Calculated properties

According to DFT-r2SCAN, ordered Ta0.5Nb0.5O2 (I41, no. 80) has a K0 of 207 GPa.